| crystal | space group | case | functional | remark | result |
|---|---|---|---|---|---|
| the reaction CH3CH2C* → CH3CHC* + H* on Co(0001) | - | - | r2SCAN+rVV10//rev-vdW-DF2 | not checked against measurements | reaction energy for separately adsorbed reactants and products -0.07 eV |
| NiGa | Pm-3m | slip by 1/2[11-1] on (112) | PBEsol on r2SCAN geometries | not checked against measurements; the energy rises all the way to the end | γus (normal relaxation only) 690 mJ/m² |
| Si(111), with one H on each top Si atom | - | band of the Si-H stretch of SiH bonded to three Si (4 modes per cell) at the reacting site before the step Si-H* + MoO2Cl2 → Si-MoO2Cl* + HCl, 1.2 nm² cell | r2SCAN+rVV10 | not checked against measurements; this method's intensities are noisy on Si and Ge, and weak ones by twofold or more | per-cell infrared absorption intensity for light polarized normal to the surface 64 km/mol |
| one Li atom on defect-free freestanding single-layer 1H-MoSe2 | - | transition state for permeation through the layer | r2SCAN+rVV10 | - | energy cost of deforming the sheet 2.10 eV |
| sinoite (Si2N2O) | - | O–vacancy defect pair (O(N)–V(N)), lowest formation energy configuration for each q | hybrid DFT (HSE06) | not checked against measurements | (0/1−) acceptor level above the valence band 5.23 eV; pressure coefficient of the (0/-1) transition level relative to the valence band maximum 40 meV/GPa; ∂(E_CBM − ε(0/-1))/∂P 18 meV/GPa |
| C2H4* dissociation to CH2CH* + H* on CH/Ru(0001) with 9.8 CH species/nm² | - | A = 1.02 nm² | harmonic transition-state theory on rev-vdW-DF2 | this method missed its lab check on clean surfaces' barriers | log10 k_fwd (s⁻¹) at 200 °C 8.7; log10 k_fwd (s⁻¹) at 300 °C 9.5; log10 k_fwd (s⁻¹) at 400 °C 10.0; log₁₀(k_−1/s⁻¹), reverse step, per site with θ = 1 for each reacting adsorbate, T = 300 °C 5.9 |
| In-Ga-O in the amorphous phase (In:Ga at. ratio 1:2) | - | O atom (bonded to 2 In and 2 Ga at 1.87 to 2.41 Å), quenched structure 2, no defects | LAK on r2SCAN geometries | such values missed their lab check; a learned potential made the glass | ¹⁷O C_Q -2.26 MHz |
| CoSi | P213, No. 198 | Co-site vacancy (V(Co)) | RPBE + dilute-defect thermodynamics with r2SCAN vibrations | the same calculation in r2SCAN missed its lab check on diffusion in compounds; the vibrations' electronic state is unsure | lg cd at thermal equilibrium, 400 °C, stoichiometric material, cd per lattice site -8.0; lg cd at thermal equilibrium, 400 °C, +0.2 at.% Co off stoichiometry, cd per lattice site -10.8; lg cd at thermal equilibrium, 400 °C, +0.2 at.% Si off stoichiometry, cd per lattice site -2.4 |
| aqueous oxidation of the Si-H bond of Si(OSiH3)2(SiH3)-H (a cluster model of silicon's native oxide) by H2O2 | - | stepwise oxidative pathway, 1 M etchant, 3 added explicit waters | LC-ωPBE-D3(BJ)/SMD//B3LYP-D4 | this method missed its lab check | maximum Gibbs energy rise from the reactants or any minimum to a later transition state at 25 °C 132.3 kJ/mol; log10 of the Eyring rate constant per bond (s⁻¹) at 25 °C and 1 M etchant -10.4 |
| non-crystalline Al2O3 carrying 7.2 OH per nm² of surface | - | surface O atom (bonded to H and 2 Al; donating an H bond to O; 1.3 Å below the surface's top heavy atom) | r2SCAN+rVV10 | one small patch, and a learned potential made the glass; the surface is metastable, as it has a lower form | bond length d(O-H) 0.98 angstrom; d_min(O–Al) 1.85 angstrom; longest O–Al bond length 1.87 angstrom; H···O distance as donor D in D–H···O 1.89 angstrom |
| InGaZnO4 | P2/m | interstitial F next to interstitial F, with its cations ordered, in its lowest form at each charge | DFT (r2SCAN) | not checked against measurements | lowest principal elastic dipole moment at charge 0 (positive sign: defect expands the lattice) 14.2 eV; second-largest principal component of the elastic dipole tensor for charge state 0 (positive if the defect expands the lattice) 19.9 eV; largest principal value of the elastic dipole tensor in charge state 0 (positive for lattice expansion) 28.0 eV |
| perovskite-phase SrTiO3 with Zr occupying 1 of the Ti sites in 4 formula units | - | P1 film in (001) orientation, strained +2% along both in-plane directions, a ≤ b in the pseudocubic basis | PBEsol on r2SCAN+rVV10 geometries | not checked against measurements; for one orientation of the dopants | site-averaged aa component of the Ti Born effective charge tensor 5.90 e; mean Born effective charge Z*bb of Ti 5.90 e; mean Born effective charge Z*cc of Ti 6.58 e; site-averaged aa component of the O Born effective charge tensor -2.86 e; mean Born effective charge Z*bb of O -2.86 e; mean Born effective charge Z*cc of O -3.02 e |
| pristine Mo(110) | - | tetrakis(dimethylamido)hafnium adsorbed on a full inhibitor layer of acetylacetone (enol) (bound by Hacac → C5H7O2* + ½ H2; 3.3 per nm²), supercell area of 1.54 nm² | transition-state theory on r2SCAN+rVV10 | not checked against measurements; with estimated vibrations | kB T² d ln k_des/dT for molecular desorption at 250 °C 0.65 eV; log10 of the prefactor of molecular desorption in s⁻¹ at 250 °C 19.1; lg(k_des/s⁻¹), molecular desorption, T = 150 °C 11.3; lg(k_des/s⁻¹), molecular desorption, T = 250 °C 12.8 |
| F-atom loss on electron ionization of gaseous MoF(OH) (products: Mo(OH)⁺ + F + 2 e⁻) | - | - | B2GP-PLYP-D3(BJ)//ωB97X-D3(BJ) | not checked against measurements | thermochemical threshold Eth(0 K) 12.89 eV |
| porous low-k organosilicate glass (SiCOH) with two methyl groups per three Si atoms (simulated as Si27C18O45H54) | - | reaction Si-O + HBr → Si-Br + H-O of one molecule with one Si-O bond, one typical bond, r = 1.62 Å, θ(Si–O–Si) = 141°, nearest neighbors of attacked Si: 3 O and 1 C, of leaving O: 2 Si | PBE0-D3(BJ) on r2SCAN+rVV10 geometries | the same calculation in r2SCAN+rVV10 missed its lab check on reaction energies; the glass is a bond-switching model | ΔrE relative to the infinitely separated molecule and glass, negative if exoergic 0.34 eV |
| low quartz (SiO2) | - | F–H defect pair (F(O)–H(i)), charge +1, spin 1/2, about C1 symmetry, nucleus: O with 2 Si at 1.59 to 1.64 Å, 2.34 Å from the atom with the most spin | r2SCAN on HSE06 geometries | this charge is never the stable one; in a test radical the isotropic part was over 25% off the all-electron value | ¹⁷O isotropic hyperfine coupling constant -13.2 MHz; uniaxial hyperfine constant b of the oxygen-17 nucleus (A∥ = a + 2b) -10.9 MHz |
| the reaction CH2N* → HCN* + H* on Ni(111) | - | - | r2SCAN+rVV10//rev-vdW-DF2 | not checked against measurements | reaction energy for separately adsorbed reactants and products -0.13 eV |
| amorphous Si3N4 with 4.3 × 10¹⁴ F/cm² and 4.3 × 10¹⁴ NH/cm² | - | etch step (*N)2SiF2 + HCl(g) → (*N)SiClF2 + *NH (HCl breaking the Si-N back bond; once the site has reacted with 1 HF), reacting Si: initial d(Si-F) = 1.58, 1.58 Å, d(Si-N) = 1.72, 1.74 Å, 1.72 Å bond broken, 1.16 nm² supercell | HSE06-D3(BJ)//r2SCAN+rVV10 | its edge-sharing tetrahedra may be unusually reactive; one patch of a glass that a learned potential made; one site of one small amorphous model; the surface is metastable, as it has a lower form | calculated band gap of the thin slab with adsorbed products, including surface states 5.05 eV |
| aqueous cleavage of the Si-Si bond of SiH2(OH)-SiH2CH3 (a cluster model of carbon-doped silicon) by F⁻ | - | associative alternative to the lowest reaction path identified, at 1 M etchant with 3 more explicit waters | ωB97M-V/SMD//B3LYP-D4 | this method missed its lab check; rough, as a constrained structure stands in for a saddle | maximum Gibbs energy rise from the reactants or any minimum to a later transition state at 25 °C 88.8 kJ/mol |
| gaseous AlCl2(NC4H8) | - | name: dichloro(pyrrolidino)aluminium | B2GP-PLYP-D3(BJ)//ωB97X-D3(BJ) | - | first vertical ionization energy 8.77 eV |
| hydroxylated tetragonal SrTiO3(001), SrO-ended, with 3.3 OH that bridge two Sr and 3.3 lattice OH per nm² | - | etch step HF(g) → F (on 2 Sr) + H (on 1 OH) (HF splitting its H-F bond, starting over Sr and O), cell area 1.21 nm² | HSE06-D3(BJ)//r2SCAN+rVV10 | not checked against measurements; the surface is metastable, as it has a lower form | reaction energy from the separated reactants to the product -1.33 eV; relative energy of the most energetically favourable product found for the same dissociation (separated reactants taken as zero, bonding possibly unlike that in the equation) -1.82 eV |
| In-Ga-O in the amorphous phase (In:Ga at. ratio 1:5) | - | Ga atom (neighbours O at 1.82, 1.86 and 1.95 Å; nearest metal Ga at 2.79 Å; 1.83 Å from the defect) with the most spin in its sphere at an O vacancy (charge +1; the missing O was bonded to 3 Ga; nearest metals Ga at 1.8 Å, Ga at 2.2 Å, Ga at 2.2 Å, Ga at 2.7 Å and Ga at 3.4 Å) | HSE06 on r2SCAN geometries | not checked against measurements; a learned potential made the glass; this method's Ga and In couplings were 30 to 70% too small in two measured radicals; the isotropic part lacks core polarization; this form is never the stable one in HSE06 | Ga-69 isotropic HFCC 3226 MHz; principal value of A(⁶⁹Ga) with the smallest magnitude 3148 MHz; ⁶⁹Ga hyperfine principal value (intermediate in magnitude) 3151 MHz; principal ⁶⁹Ga hyperfine coupling constant of largest magnitude 3378 MHz |
| Ir | Fm-3m | free-standing 2.22 nm thick (111) film, 10 atomic layers, 300 K, current along [10-1] | PBEsol + non-self-consistent spin-orbit coupling on rescaled r2SCAN geometries | not checked against measurements | ballistic electrical conductance per unit transverse length 48.1 G₀/nm; ballistic electrical conductance divided by cross-section area 1.68 ×10¹⁵ S/m²; ballistic conductance per unit area normalised by its bulk value 0.868; relative conductivity σ/σ_bulk (constant-τ approximation, same τ for both) 0.690 |
| Ti5Si3 | P63/mcm | randomly placed Ti vacancies, 6.2 per 100 lattice sites, or 10% of the Ti sites, atoms at rest, averaged over directions | LDA + Kubo-Greenwood on PBEsol geometries | not checked against measurements; the host has few or slow carriers, so it may be off severalfold | electrical resistivity in the T → 0 limit 246 micro-ohm cm; specific residual resistivity of the defects ρ0/c 39 μΩ cm per % of sites |
| the gas-phase oxidative addition Ru(PhEt) + CH3OH → RuH(CH3O)(PhEt) | - | PhEt: ethylbenzene | r2SCAN-D4//ωB97X-D3(BJ) (ωB97X-V for some structures) | the same calculation in ωB97M-V missed its lab check on activation energies | 298 K activation enthalpy for the triplet channel measured from the separated-reactant asymptote -16.2 kJ/mol |
| CHF + O⁺ dissociation channel of isolated HCOF⁺ | - | - | ωB97M-V//ωB97X-D3(BJ) | not checked against measurements | energy of dissociation at 0 K 9.56 eV |
| Rh(EtCp) adsorbed on Rh(111) precovered with 4.0 N per nm² | - | 1.01 nm² cell | optB88-vdW//rev-vdW-DF2 | the same calculation in rev-vdW-DF2 missed its lab check on clean surfaces | formation energy relative to Rh(s), CH4(g) and H2(g) 5.52 eV; weakening of adsorption relative to the clean surface (positive if weaker) -0.36 eV |
| Zn and Zr co-doped wurtzite AlN (16.7% and 16.7% of cation sites, respectively) | - | (0001) film, +2% biaxial strain, one Al32Zn8Zr8N48 SQS | DFT (r2SCAN) | not checked against measurements | basal-plane static dielectric constant at fixed strain 10.48; ε33^S (static) 15.05 |
| TiN | Fm-3m, No. 225 | free-standing [100] NW (diameter 0.48 nm), 8 atoms/cell, cell formula Ti4N4, 300 K, I ∥ wire axis | DFT (r2SCAN) | not checked against measurements | ballistic conductance Gb 3.00 G₀; ballistic electrical conductance divided by cross-section area 1.30 ×10¹⁵ S/m²; ballistic conductance per unit area normalised by its bulk value 1.15; relative conductivity σ/σ_bulk (constant-τ approximation, same τ for both) 0.999 |
| O vacancy with 2 added H atoms near the amorphous HfO2/amorphous InGaZn4O7 interface | - | 0.6 Å deep in a-InGaZn4O7, measured from interface 1 | hybrid DFT (HSE06) | one site in one model; shallow levels aren't counted; the passivant doesn't stay bonded at the defect; a nearby site is lower; a lower state of another sort isn't counted | stable charge state at the VBM of amorphous InGaZn4O7 4 e; equilibrium defect charge in the n-type limit, EF = EC of amorphous InGaZn4O7 2 e |
| β-SiC | - | F at an interstitial site (F(i)), in the q = -1 charge state | DFT (r2SCAN) | - | diagonal element of the isotropic on-site force-constant matrix of F 14.8 eV/Å² |
| Sn-substituted Pbca Hf0.5Zr0.5O2 (antipolar orthorhombic), Sn/(all cations) = 12.5% | - | zero stress, one Hf14Zr14Sn4O64 special quasirandom structure (SQS) | DFT-PBEsol | not checked against measurements | smallest of the three pseudocubic lattice parameters 5.008 angstrom; intermediate-length cell edge in the pseudocubic setting 5.061 angstrom; largest of the three pseudocubic cell lengths 5.229 angstrom |